SnMnCaO4 (Pnma, #62) was studied in r2SCAN+U, where its maximum local moment m_max equals 4.18 μB, its magnetization equals 0.00 T and its magnetic energy difference ΔE = E_other − EFM (lowest-energy other order) equals -25 meV per magnetic atom.
Within a hydrogen-like model (on r2SCAN+rVV10's band mass), the In self-interstitial in In2TeSe (P-6m2, #187) (remark: a hydrogen-like estimate) is found to have a donor ionisation energy EC − ED calculated with HSE06 of 0.02 eV and a HSE06 trap depth of the deepest defect level, relative to the nearest band edge of 0.02 eV.
Within r2SCAN meta-GGA, InNaTe2 (I4/mcm, #140) is found to have a calculated energy band gap of 1.00 eV.
A neutral Nb vacancy in CaNb2Ir2 (I4/mmm) (Nb-rich) was studied in r2SCAN meta-GGA, where its energy of formation equals 2.32 eV.
Sn5Mg9 (P6_3/m, #176) was studied in r2SCAN meta-GGA, where its volumetric mass density equals 4.03 g/cm³, its decomposition energy ΔEd (compound minus competing phases) equals 46 meV per atom, its cohesive energy Ec equals 2.47 eV atom⁻¹ and its density of states at the Fermi level equals 0.05 per eV per atom.
LaNd3Ga4O12 (Pm) was studied in r2SCAN meta-GGA (remark: 4f moments left out), where its net magnetization equals 0.00 μB per atom.
a (112)-oriented AlNi4Ce2Si3 surface (P-4m2, #115) was studied in r2SCAN meta-GGA, where its ΔE_H* (r2SCAN) equals -0.74 eV, its ΔE_S* (r2SCAN) equals -2.48 eV and its r2SCAN adsorption energy of H relative to that of S equals 1.74 eV.
Within r2SCAN meta-GGA, a (111)-oriented Zr4HfN surface (C2/c, #15) is found to have a workfunction of 3.57 eV.
Within r2SCAN meta-GGA, a (103)-oriented AlGaCo2 surface (P4/mmm, #123) is found to have a specific surface energy of 2.22 J m⁻².
Fe9Ca4O17 (C2, #5) was studied in r2SCAN meta-GGA, where its G equals 61 GPa and its E equals 161 GPa.
Within the study of adsorption in HSE06 (starting from r2SCAN's structures), a (20-1)-oriented PtSc3Ge3 surface (C2/m, #12) is found to have a HSE06 ΔE_ads(O) of -1.175 eV.
a (10-17)-oriented SbSe2 surface (R-3m, #166) was studied in r2SCAN+D4, where its specific surface energy equals 0.37 J m⁻².
Within r2SCAN, on the structure from r2SCAN, VO5As (P2_1/c, #14) is found to have an ε∞ (r2SCAN) of 4.18.
Within r2SCAN meta-GGA, Ca2ZnO3 (Cmc21) is found to have a B0 of 101 GPa.
Cu at the Ti position in TiSc2O5 (Cmc2_1, #36) was studied in the study of a defect (r2SCAN, against HSE06's band edges), where its defect formation energy (DFE) with EF at the center of the band gap, under defect-favoring growth conditions equals 1.88 eV.
Sr5CuNb36O96 (P1) was studied in r2SCAN meta-GGA, where its E_f equals -2.92 eV atom⁻¹.
Cd4TeSe2S (I-42m, #121) was studied in r2SCAN meta-GGA, where its E_f equals -0.72 eV atom⁻¹.
a (010)-oriented Ir8TaAs23 surface (Pm, #6) was studied in r2SCAN meta-GGA, where its specific surface energy equals 1.10 J m⁻².
Ni4Mg3Si4N3 (I4/mmm, #139) was studied in r2SCAN meta-GGA, where its E_f equals -0.58 eV atom⁻¹.
Ga6Fe6Mn (R-3m, #166) was studied in r2SCAN meta-GGA, where its G equals 33 GPa and its E equals 90 GPa.
CuRbTe2 (P2_1/c, #14) was studied in r2SCAN+rVV10, where its V/N equals 32.1 Å^3/atom.
Within r2SCAN meta-GGA, AlScCO (R-3m, #166) is found to have a volumetric mass density of 3.58 g/cm³, a decomposition energy ΔEd (compound minus competing phases) of 15 meV per atom and a cohesive energy Ec of 6.43 eV atom⁻¹.
Within r2SCAN meta-GGA, Ru2BaO6 (P-31m, #162) is found to have a B0 of 100 GPa.
PdTcHf2 (Fm-3m, #225) was studied in r2SCAN meta-GGA, where its volumetric mass density equals 13.29 g/cm³, its decomposition energy ΔEd (compound minus competing phases) equals 68 meV per atom, its cohesive energy Ec equals 6.40 eV atom⁻¹ and its density of states at the Fermi level equals 0.71 per eV per atom.